PET-OMAD-S (machine-learned potential) run on W₂V₂Si₃Ge (space group No. 6) finished: formation energy per atom = -0.18 eV per atom